Calculated properties

Compound, System, Method, Remark, Binding energy Eb of the silicon 2p3/2 level with respect to the vacuum level of the surface without adsorbates (calibrated to one measured line) [eV], Si 2p3/2 CLS relative to the substrate component [eV]
bare (100)-oriented silicon surface with asymmetric dimers in a primitive (2×2) pattern, "surface Si atom (bonded to 3 Si, and to Cl of the adsorbate; 0.3 Å below the adsorbate-free surface's top heavy atom) beside reacted SiH3Cl (split into SiH3 (on Si) and Cl (on Si)), surface coverage 0.85 nm⁻²", PBEsol ΔSCF on r2SCAN+rVV10 geometries, "its lab check passed, but had no case like this; other products may be lower", 105.09, 0.74
"silanol-terminated SiO₂ (α-cristobalite, (101) face) with 4.9 single ≡Si–OH sites per nm²", "surface Si atom (bonded to 3 O, and to O of the adsorbate; 1.8 Å below the adsorbate-free surface's top heavy atom) beside reacted HCHO (turned into CH3O2 (with OH from the slab, on Si)), surface coverage 0.61 nm⁻²", PBEsol ΔSCF on r2SCAN+rVV10 geometries, "its lab check passed, but had no case like this; other products may be lower", 108.31, -0.09